First-principles data

a collision-limit estimate on PBE0-D3(BJ) predicts that the gas-phase reaction Fe(CO)5 → Fe(CO)4 + CO (remark: not checked against measurements; a ground state's spin is unsure) has a log10 of an upper bound on the high-pressure rate constant in s⁻¹ at 200 °C of 2.3, a log10 of an upper bound on the high-pressure rate constant in s⁻¹ at 300 °C of 5.3 and a log10 of an upper bound on the high-pressure rate constant in s⁻¹ at 400 °C of 7.4.

RPBE//rev-vdW-DF2 predicts that NH2NH adsorbed on Ru(0001) precovered with 1.9 chd per nm² (1.59 nm² cell, chd: 1,3-cyclohexadiene) (remark: the same calculation in rev-vdW-DF2 missed its lab check on clean surfaces) has an E_f (vs. NH3(g), H2(g)) of 1.53 eV.

rev-vdW-DF2 gives an ordered monolayer of the carboxylic acid C19H38O2 (R-COOH → RCOO* + ½ H2, R = octadecyl) on bare (110)-oriented molybdenum surface (3.58 molecules/nm², 1 per cell) (remark: this kind of calculation missed its lab check; such changes were mostly too negative; a carboxylate has bent over, and binds through its carbon too) a work function shift relative to the uncoated surface of -0.88 eV.

rev-vdW-DF2 gives (CH3)3CNH2 adsorbed on Si-terminated Mo3Si(110) (remark: this method missed its lab check on binding energies) a ΔG_ads (harmonic approximation, 200 °C, 10 Pa) of 0.13 eV, a ΔG_ads (harmonic approximation, 300 °C, 10 Pa) of 0.40 eV and a ΔG_ads (harmonic approximation, 400 °C, 10 Pa) of 0.67 eV.

HSE06 on r2SCAN geometries gives an In atom (bonded to 4 O at 2.03 to 2.10 Å) in amorphous In-Ga-Zn-O (In:Ga:Zn = 10:1:1) (defect-free, melt-quenched sample 3) (remark: such values missed their lab check, which had only other elements; a learned potential made the glass) a ¹¹⁵In quadrupolar coupling constant C_Q of -119 MHz.

r²SCAN gives Sn on Al's site in α-Al2O3 (space group R-3c) (charge +1) a Sn displacement from the ideal lattice site of 0.06 Å.

GGA-PBEsol predicts that Mo substituting for Si at the (112)[1-10] symmetric tilt grain boundary in C11b MoSi2 (one antisite atom per 0.82 nm²) (remark: not checked against measurements) has a change in interfacial cohesion per antisite atom from the Rice-Wang thermodynamic model (negative = embrittling), antisite atom relaxed to its most stable site on either fracture surface of 0.19 eV.

ωB97X-D3(BJ) gives the gas-phase reaction Si(CH3)3(N(CH3)2) + Si(OCH3)(OSiH3)3 → Si(CH3)3(OCH3) + Si(OSiH3)3(N(CH3)2) (second reactant: a molecular model of a methoxy group; surface modeled: silica) a ΔS_rxn at 298 K and 1 bar of -5.7 J/(mol K) and a ΔZPE of reaction of 0.3 kJ mol⁻¹.

HSE06 on r2SCAN geometries predicts that an O atom (bonded to 2 Ga and 2 Zn; 3.50 Å from the defect) at interstitial H (charge -1; as a hydroxyl; nearest metals Zn at 2.5 Å, Zn at 2.6 Å, Ga at 2.9 Å, In at 3.4 Å and Ga at 3.5 Å) in amorphous In-Ga-Zn oxide (In:Ga:Zn = 1:1:2) (remark: such values missed their lab check; a learned potential made the glass; metals trap two of the electrons, and in HSE06 such forms are almost never as stable as charge +1) has an oxygen-17 quadrupolar coupling C_Q of 2.86 MHz.

transition-state theory on HSE06-D3(BJ)//r2SCAN+rVV10 predicts that the reaction N-SiH(NMe2)2* + NH3 → N-SiH(NH2)(NMe2)* + HNMe2 (co-reactant's ligand exchange; following N-H* + SiH(NMe2)3 → N-SiH(NMe2)2* + HNMe2; the grafted Si is bonded to one NH of the surface) on β-Si3N4(0001) with 6.0 NH2 and 6.0 NH per nm² (1.50 nm² cell) (remark: r2SCAN+rVV10 missed its lab check on barriers) has a decadic logarithm of the rate per available site in 1/s, from the gas phase over the barrier, at 1 Torr and 100 °C of -16.0, a decadic logarithm of the rate per available site in 1/s, from the gas phase over the barrier, at 1 Torr and 200 °C of -12.3, a decadic logarithm of the rate per available site in 1/s, from the gas phase over the barrier, at 1 Torr and 300 °C of -9.9, a decadic logarithm of the rate per available site in 1/s, from the gas phase over the barrier, at 1 Torr and 400 °C of -8.2, a log10(k/s⁻¹) from the adsorbed state at 100 °C of -10.1 and a log10(k/s⁻¹) from the adsorbed state at 200 °C of -5.6.

DD-PBE0 predicts that interstitial H in amorphous In-Ga oxide (In:Ga = 1:1) (180-atom sample no. 7, Fermi level at the conduction band minimum, against ½H2) (remark: a learned potential made the glass; the activation energy is too high, to judge by measurements) has a ΔE_f(min) + ΔE_m(long-range) for charge state +1 of 0.77 eV.

rev-vdW-DF2//r2SCAN+rVV10 predicts that the reaction InCl(g) → InCl* (adsorption of a growth species) on adsorbate-free AlAs(110) (1.36 nm² supercell) (remark: not checked against measurements) has an adsorption energy (negative if bound) of -1.74 eV.